First-principles data

CaPtP (space group P213) by PET-OMat-S (machine-learned potential) → VRH shear modulus G 26.74 GPa, Hill-averaged Young's modulus 73.15 GPa, elastic stiffness coefficient c$_{11}$ 117.4 GPa, elastic stiffness coefficient c$_{12}$ 79.37 GPa, elastic stiffness coefficient c$_{44}$ 33.60 GPa, Poisson's ratio (Voigt–Reuss–Hill average) 0.368
AlCuTi (space group Imma), Ga$_\text{Al}$, substitution level 1/12 by r2SCAN+D3(BJ) → density of states within about 0.4 eV of the Fermi energy 0.507 states/eV per atom, spin polarisation in the vicinity of the Fermi level -0.19 %, net spin magnetic moment per cell 15.77 Bohr magnetons, largest atomic spin magnetic moment 1.081 Bohr magnetons
trirutile LiNbO$_6$W (100), 4.7 Å thick by optB88-vdW → calculated lowest direct band-gap energy E$_{dir}$ 3.603 eV
Ga3Al19In2Sb24 (space group P31m), close pair by PET-OMat-S+D3(BJ) (machine-learned potential) → defect–defect interaction energy (negative if attractive) 0.054 eV
NbNi$_4$P$_2$ (001) (space group P4$_2$/mnm), 3.5 Å thick by SOGGA → workfunction 4.73 eV
Al$_2$As$_5$GaIn$_2$ (010) (space group Imm2), 8.3 Å thick by LDA → electron affinity χ 4.13 eV
Ca2AlGeAs (space group P21/m), (010) surface, 8.5 Å film by HSE06 → calculated lowest direct band-gap energy E$_{dir}$ 0.902 eV
HfSe$_8$Sn$_2$Zr (space group P3m1), Sb$_\text{Sn}$ (site 1 of 2), substitution level 1/6 by rVV10 → calculated energy gap between occupied and unoccupied states 0.000 eV